Within hybrid DFT (HSE06), Al5 Sr1 Zn2 (space group Immm) (remark: doubtful) is found to have a near-Fermi-level density of states (DOS, window half-width ≈ 0.4 eV) of 0.217 states/eV per atom. Np2 Se5 (space group P4_2/nmc) was studied in DFT (LDA), where its near-Fermi-level density of states (DOS, window half-width ≈ 0.4 eV) equals 1.863 states/eV per atom, its spin polarization ratio near the Fermi energy equals 92.05 % and its maximum site-projected spin moment equals 3.153 Bohr magnetons. Within DFT (r2SCAN), C2 In3 S2 Sc1 (space group R-3m) is found to have a near-Fermi-level density of states (DOS, window half-width ≈ 0.4 eV) of 0.213 states/eV per atom and a ΔH_mix relative to Sc2CS (R-3m) and In2CS (R-3m) of 21.69 meV per atom. Y2Al (space group Pnma) was studied in BEEF-vdW, where its near-Fermi-level density of states (DOS, window half-width ≈ 0.4 eV) equals 0.946 states/eV per atom. Mg-site Zn in Ga2 Mg1 Nb1 (space group P4/mmm) (site fraction 1/8) was studied in SOGGA, where its near-Fermi-level density of states (DOS, window half-width ≈ 0.4 eV) equals 0.565 states/eV per atom. Within BLYP, the neutral Rh vacancy in Ga1 Rh1 Zr4 (space group I422) (24-atom host supercell) is found to have a near-Fermi-level density of states (DOS, window half-width ≈ 0.4 eV) of 1.089 states/eV per atom. Mn-site vanadium in B2 Mn1 Rh5 Sc2 (space group P4/mbm) (site fraction 1/4) was studied in r²SCAN+rVV10 (remark: not the ground state), where its near-Fermi-level density of states (DOS, window half-width ≈ 0.4 eV) equals 0.331 states/eV per atom, its spin polarization ratio near the Fermi energy equals 27.47 %, its net spin magnetisation per cell equals 13.62 Bohr magnetons and its maximum site-projected spin moment equals 4.060 Bohr magnetons. Within AM05, Cr1 Nb3 (space group Fm-3m) is found to have a near-Fermi-level density of states (DOS, window half-width ≈ 0.4 eV) of 1.248 states/eV per atom.